{"compound": "ZnGaSnSb3", "space_group": "Imm2", "method": "optB86b-vdW", "average DOS within approximately ±0.2 eV of the Fermi level [states/eV per atom]": 0.056}
{"compound": "Cd2Mg3S3Se2", "space_group": "Imm2", "method": "r²SCAN", "hole conductivity effective mass (directional harmonic mean) [m0]": 0.554}
{"compound": "SnPb2TeO4Br2", "space_group": "Amm2", "system": "(100) in-plane biaxial strain of +2.4%, no out-of-plane cell relaxation", "method": "r2SCANh", "calculated VBM–CBM gap [eV]": 2.4}
{"compound": "Mn4AuAl5", "space_group": "P4/mmm", "method": "LDA", "total magnetic moment per atom [μB/atom]": 0.8}